DFT results

Mg2TeSe (I-42d) | HSE06+D3 | cell volume per atom: 28.4 A^3/atom
perovskite YGaO3 (Pnma) | r²SCAN | cell volume per atom: 11.0 A^3/atom
orthorhombic Co-Al compound CoAl4 (Cmmm) | r²SCAN | cell volume per atom: 14.9 A^3/atom
monoclinic neodymium samarium nitride (Nd4SmN4) (C2/m) | r²SCAN | cell volume per atom: 19.1 A^3/atom
Nd4ZnTe3 (Cmmm) | r²SCAN+rVV10 | cell volume per atom: 30.8 A^3/atom
Y3Mg (P63/mmc) | r²SCAN | cell volume per atom: 30.6 A^3/atom
LaPd2Pt3 (P6/mmm) | r²SCAN | cell volume per atom: 18.5 A^3/atom
monoclinic platinum germanide (Pt2Ge5) (C2/c) | LDA | cell volume per atom: 17.2 A^3/atom